Calculated properties

compound; symmetry; system; experiment; theory; result
ordered BeSe₀.₅S₀.₅; P6₃mc; carriers: holes; -; HSE06; "smallest principal hole effective mass (HSE06) 0.37 m_e; HSE06 hole effective mass along the heaviest direction 1.53 m_e; assured DOS mass md* for holes from HSE06 0.54 m_e; hole Fermi surface complexity factor (HSE06) 1.1; assured HSE06 complexity factor for holes 1.1; minimum vertical separation between the two highest valence bands near the VBM (HSE06) 0.14 eV"
(20-1) monoclinic GaTe surface; -; -; GaTe (C2/m): ionisation energy 4.95 eV; r²SCAN; E_vac − E_VBM 5.2 eV
PrB₄; P4/mbm; -; -; r²SCAN; ΔHf -0.6 eV per atom
AuInO₂; R-3m; compare: mixture; -; BEEF-vdW; "DFT formation energy E_form (BEEF-vdW) -0.998 eV per atom; σ(ΔEf) over the BEEF-vdW ensemble 0.183 eV per atom; ensemble error estimate for the energy with respect to the mixture of competing phases 53 meV atom⁻¹; ensemble fraction with E < E(competing-phase mixture) 52 %"
TlDy₄In₃Se₈; P-6m2; -; -; r²SCAN+rVV10; cell volume per atom 28 Å^3/atom
BaTi₂O₅; C2; -; -; r²SCAN; ΔHf -3.4 eV per atom
Y₇BiN₇; P4/mmm; -; -; r²SCAN; "crystal density 6.53 g/cm³; cohesive energy Ec 6.06 eV per atom; DOS at the Fermi level 0.108 per eV per atom"
SrSnF₆; P-31c; -; -; r²SCAN; effective mass of electrons 0.75 m_e